| formula | symmetry | system | theory | remark | result |
|---|---|---|---|---|---|
| Pb-doped SiGe (F-43m, 6.25% of Ge sites substituted, 1.5×10²¹ cm⁻³) | - | non-SOC calculation, ordered alloy host at its undoped r2SCAN lattice constants, periodic neutral impurity array | TASK on r²SCAN geometries | not checked against measurements | number of free carriers per dopant in the host's bands 0.00 |
| surface reaction CCHCHCHO(ads) + O(ads) → CCHCCHO(ads) + OH(ads) on Mo(321) | - | - | r²SCAN+rVV10//rev-vdW-DF2 | the same calculation in rev-vdW-DF2 missed its lab check | activation barrier from the separately adsorbed reactants 1.82 eV |
| monoclinic ZrO2 | P21/c | Os on Zr's site, net spin 1 μB at charge -3 and 0 μB at charge -4, in a metastable form at charge -3 | r²SCAN + one-dimensional multiphonon theory with HSE06 coupling | one charge is never the lowest (negative U); the repulsion is overstated; such values missed their lab check badly, and real capture can be far faster | direct multiphonon capture cross-section at 300 K (electron capture at charge -3) 5.3e-20 cm² |
| gas-phase reaction InF3(SMe2) → InF3 + Me2S | - | - | a collision-limit estimate on ωB97M(2)//PBE0-D3(BJ) | not checked against measurements | log10 of an upper bound on the high-pressure rate constant in s⁻¹ (200 °C) 3.4; log10 of an upper bound on the high-pressure rate constant in s⁻¹ (300 °C) 5.8; log10 of an upper bound on the high-pressure rate constant in s⁻¹ (400 °C) 7.5 |
| the gas-phase ion-pair formation e⁻ + C3H8 → nPr⁺ (rearranged) + H⁻ + e⁻ | - | parent molecule: propane | CCSD(T)//ωB97X-D3(BJ) | not checked against measurements | thermochemical threshold energy at 0 K 10.85 eV |
| vapor-phase ligand metathesis of SiCl₄ with SiH₃N(CH₃)₂ giving SiCl₃N(CH₃)₂ and SiH₃Cl | - | - | r²SCAN-D4//ωB97X-D3(BJ) | not checked against measurements; part of the path wasn't followed, so the barrier may be higher | activation enthalpy at 298 K (from separated reactants, singlet path) 69.7 kJ/mol |
| clean Si(001)-2x1 | - | reaction AsH3(g) → AsH2* + H* (dissociative adsorption; AsH2 goes to the Si atom and H to the P atom) at the two atoms of one dimer (bare Si and bare P), 2.36 nm² surface cell | transition-state theory on RPBE//r²SCAN+rVV10 | r2SCAN+rVV10 missed its lab check on barriers; the adsorbed state is at another site | log10 of the rate constant of crossing the barrier in s⁻¹ (from the adsorbed state, 400 °C) 7.0; log10 of the rate constant of crossing the barrier in s⁻¹ (from the adsorbed state, 600 °C) 8.4; log10 of the rate constant of crossing the barrier in s⁻¹ (from the adsorbed state, 800 °C) 9.3 |
| amorphous phase of In-Ga-Zn-O with 5:1:3 cation stoichiometry | - | O atom (bonded to 3 In; 2.64 Å from the defect) at interstitial H (charge -1; as H on metal; nearest metals In at 1.8 Å, In at 2.1 Å, Zn at 2.3 Å, In at 3.2 Å and In at 3.3 Å) | LAK on r²SCAN geometries | such values missed their lab check; a learned potential made the glass; usually not the lowest form at this charge; includes a lasting rearrangement of the glass | quadrupole coupling C_Q of ¹⁷O 4.17 MHz |
| elementary step MoF₆* + SiCl₃* → MoF₅* + SiCl₃F* on Si-terminated Mo₃Si(110) | - | - | harmonic transition-state theory on optB88-vdW//rev-vdW-DF2 | the same calculation in rev-vdW-DF2 missed its lab check on barriers; the saddle is only one stage's, and another may be higher; DFT didn't follow the whole path | log10 of the forward rate constant in s⁻¹ (200 °C, per site at unit coverages) -0.4; log10 of the forward rate constant in s⁻¹ (300 °C, per site at unit coverages) 1.5; log10 of the forward rate constant in s⁻¹ (400 °C, per site at unit coverages) 2.9; log10 of the backward rate constant in s⁻¹ (300 °C, per site at unit coverages) 0.2 |
| surface decomposition of CHNH* to HCN* + H* on the Si termination of TaSi₂(10-12) | - | - | RPBE//rev-vdW-DF2 | the surface itself rearranges | activation barrier from the adsorbed reactant 1.13 eV |
| β-trisilicon tetranitride | - | antimony-on-nitrogen substitution, at the N site with 3 Si neighbors (average distance 1.74 Å), spin moment 0 μB in the -2 charge state and 1 μB in the -3 charge state | HSE | it has rearranged away from the named sites; one charge is never the lowest (negative U); such values missed their lab check | relaxation energy (charge -2, from the geometry of charge -3) 1.10 eV; Huang Rhys factor (charge -2, from the geometry of charge -3) 40; effective phonon energy (charge -2, along the -2/-3 configuration coordinate) 23 meV; relaxation energy (charge -3, from the geometry of charge -2) 0.87 eV; Huang Rhys factor (charge -3, from the geometry of charge -2) 29; effective phonon energy (charge -3, along the -2/-3 configuration coordinate) 24 meV |
| AlH₂(N(CH₃)₃)* decomposition to AlH₂* and N(CH₃)₃* over Ir(111) | - | - | optB88-vdW//rev-vdW-DF2 | this method puts whole depositions too far uphill; a bond is so stretched that an adsorbate may be little more than its pieces | reaction energy (each species adsorbed separately) 0.29 eV |
| polar orthorhombic Hf₀.₅Zr₀.₅O₂ with Ce substituting for 6.25% of the cations | - | (111) film, -3% epitaxial strain, one Hf₁₅Zr₁₅Ce₂O₆₄ SQS supercell | r²SCAN+rVV10 | - | mean Born effective charge of Ce 5.56 e; mean Born effective charge of Hf 5.27 e; mean Born effective charge of Zr 5.37 e; mean Born effective charge of O -2.67 e |
| an isolated pair of neutral Na and Ru atoms | - | lowest electronic state found, spin-unrestricted | scalar-relativistic r²SCAN | - | expectation value of S² (1.8 Å apart) 3.84; expectation value of S² (2 Å apart) 3.84; expectation value of S² (2.2 Å apart) 3.84; expectation value of S² (2.4 Å apart) 3.85 |
| a-SiO₂ with Si-CH₃ species at an areal density of 4.1 nm⁻² | - | etch step (*O)3Si(CH3) + HCl(g) → (*O)2SiCl(CH3) + *OH (HCl breaking the Si-O back bond), four-coordinate Si site, Si-O = 1.61/1.64/1.66 Å and Si-C = 1.84 Å in the initial state, 1.66 Å bond dissociates, 1.45 nm² periodic cell | r²SCAN+rVV10 | may include the release of crowding strain; one patch of a glass that a learned potential made; one site of one small amorphous model; charges from the smooth valence density | total Bader charge of the atoms that came from the gas (with the products adsorbed) -0.08 e |
| N on O's site in a stack of monoclinic HfO2(010) between Pt(111) electrodes | - | 9.7 Å from the electrode's outer plane at interface 1, in the monoclinic HfO2, at a site bonded to 3 Hf, 9.4×10¹³ per cm² | HSE | one site in one model; includes a false magnetism of the electrode | charge state at the electrode's Fermi level -1 e; number of Bader electrons that the electrode gains from the defect -0.39; length of the N atom's shortest bond, to Hf 1.99 Å; Bader charge of the N atom -1.71 e |
| the gas-phase dissociative electron attachment e⁻ + SnH2Cl → SnH2⁻ + Cl | - | - | B2GP-PLYP-D3(BJ)//ωB97X-D3(BJ) | not checked against measurements | thermochemical threshold energy at 0 K 1.68 eV |
| amorphous InGaZnO4 | - | O atom (of a hydroxyl; neighbours Ga at 1.89 Å (which has 4 O), Ga at 1.89 Å (4 O); H at 1.005 Å; 1.0 Å from the defect) at interstitial H (charge +1; as a hydroxyl; nearest metals Ga at 2.4 Å, Zn at 2.6 Å, Ga at 2.6 Å, Ga at 3.1 Å and Zn at 3.1 Å), 1 eV broadening, energy scale calibrated to ZnO's measured peak | r²SCAN with half a core hole | such values missed their lab check; a learned potential made the glass | onset of the O K-edge absorption (where the cross-section reaches 0.25 Mb) 534.58 eV; centroid of the O K-edge absorption (over 528 to 548 eV) 540.55 eV; peak energy of the O K-edge absorption (1st of 2 peaks) 536.8 eV; peak energy of the O K-edge absorption (2nd of 2 peaks) 541.5 eV |
| gaseous SiMe(CF3) | - | name: methyl(trifluoromethyl)silicon | PBE0-D3(BJ)//ωB97X-D3(BJ) | not checked against measurements | vertical ionization energy 9.20 eV; adiabatic ionization energy 8.66 eV; vertical electron affinity 1.29 eV; anion vertical detachment energy 1.59 eV |
| gas-phase reaction ReF6 + H2O → ReF5(OH) + HF | - | - | transition-state theory on r²SCAN-D4//PBE0-D3(BJ) | not checked against measurements; spin-orbit coupling is treated only roughly; the barrier from the reactants' complex may be much higher | log10 of the rate per molecule in s⁻¹ under 100 Pa of the co-reactant (200 °C) -4.0; log10 of the rate per molecule in s⁻¹ under 100 Pa of the co-reactant (300 °C) -2.9; log10 of the rate per molecule in s⁻¹ under 100 Pa of the co-reactant (400 °C) -2.1 |
| the aqueous half-reaction [MoO2F(OH)(H2O)2] + e⁻ ⇌ [MoOF(OH)3]⁻ + H2O | - | - | PBE0-D3(BJ)/SMD//B3LYP-D4 with 12 explicit outer waters | the method's mean absolute error on like measurements is 0.19 V | standard reduction potential vs SHE -0.05 V |
| gas-phase dissociation Mo(EtCp)2H2⁺ → Mo(EtCp)2H⁺ + H | - | - | ωB97M-V//ωB97X-D3(BJ) | not checked against measurements; a ground state's spin is unsure | dissociation energy at 0 K 2.63 eV |
| SiMe2(NMe2)2 adsorbed on bare Cu2O(111) | - | adsorbed without dissociation, 0.81/nm² | ωB97M-V//r²SCAN+rVV10 | not checked against measurements; the surface is metastable, as it has a lower form | adsorption energy (negative if bound) -2.00 eV |
| (2×2)-O/Ru(0001) (0.25 ML, hcp hollow) | - | surface Ru atom (bonded to O and 9 Ru, and to O of the adsorbate; 1.1 Å below the adsorbate-free surface's top heavy atom; one of 2 alike) beside intact adsorbed O3, coverage 0.99 × 10¹⁴ cm⁻² | r²SCAN ΔSCF on r²SCAN+rVV10 geometries | at best metastable, as a reacted form is lower | core-level Ru 3d5/2 binding energy (from the Fermi level, calibrated to one measured line) 280.28 eV; core-level Ru 3d5/2 binding-energy shift (relative to the substrate's own line) 0.29 eV; initial-state part of the Ru 3d5/2 shift (relative to the substrate's own line) 0.32 eV; final-state (screening) part of the Ru 3d5/2 shift (relative to the substrate's own line) -0.03 eV |
| Li⁺ formation with allyl radical loss by electron impact in the gas phase (e + Li(C3H5) → Li⁺ + C3H5 + 2e) | - | - | ωB97M-V//ωB97X-D3(BJ) | not checked against measurements | thermochemical threshold energy at 0 K 7.58 eV |
| the Σ13 (320)[001] symmetric tilt grain boundary in bcc Nb | - | - | RPBE | the same calculation in r2SCAN missed its lab check | grain boundary energy 0.904 J/m² |
| dissociative attachment process e + IrCl₂(OH) → Cl⁻ + IrCl(OH) in the gas phase | - | - | PBE0-D3(BJ)//ωB97X-D3(BJ) | not checked against measurements; a ground state's spin is unsure | thermochemical threshold energy at 0 K -0.73 eV |
| the gas-phase reaction Hf(NH2)(OMe)3 → Hf(NH2)(OMe)2 + OMe | - | - | a collision-limit estimate on CCSD(T)//PBE0-D3(BJ) | not checked against measurements | log10 of an upper bound on the high-pressure rate constant in s⁻¹ (200 °C) -36.1; log10 of an upper bound on the high-pressure rate constant in s⁻¹ (300 °C) -26.4; log10 of an upper bound on the high-pressure rate constant in s⁻¹ (400 °C) -19.6 |
| aqueous-phase Si–H hydrolysis of Si(OH)₂F-H by H2O | - | in neat water with 3 additional explicit waters, associative route | PBE0-D3(BJ)/SMD//B3LYP-D4 | this method missed its lab check; the change with temperature is unreliable | log10 of the Eyring rate per bond in s⁻¹ (80 °C, in pure water) 0.3; log10 of the Eyring rate per bond in s⁻¹ (160 °C, in pure water) 1.0 |
| surface decomposition of AlHF* to AlF* + H* on the Al termination of RuAl(100) | - | - | harmonic transition-state theory on r²SCAN+rVV10//rev-vdW-DF2 | the same calculation in rev-vdW-DF2 missed its lab check on barriers | log10 of the forward rate constant in s⁻¹ (200 °C) 2.0; log10 of the forward rate constant in s⁻¹ (300 °C) 3.9; log10 of the forward rate constant in s⁻¹ (400 °C) 5.3; log10 of the backward rate constant in s⁻¹ (300 °C, per site at unit coverages) 10.5 |
| wurtzite GaN co-doped with Zn (16.7% of cation sites) and Si (16.7% of cation sites) | - | zero stress, one Ga₃₂Zn₈Si₈N₄₈ special quasirandom structure (SQS) | LDA | not checked against measurements | electromechanical coupling kt² 1.6 % |
| nickel monoaluminide | Pm-3m, No. 221 | nitrogen at an interstitial site, lowest-energy site, N coordinated by 2 Ni and 4 Al, relative to gas-phase N₂ | r²SCAN | not checked against measurements | solution energy (without zero-point energy) 1.50 eV; solution energy (with zero-point energy) 1.53 eV |